{"formula": "SnGeHfSiO8", "sg": "Imm2", "xc": "DFT-PBEsol", "mean distance from Hf to its 6 nearest neighbours [Å]": 2.054}
{"formula": "NiCu5", "sg": "P4/mmm", "case": "(110) surface, 3.6 Å film", "xc": "DFT-PBEsol", "work function [eV]": 4.92}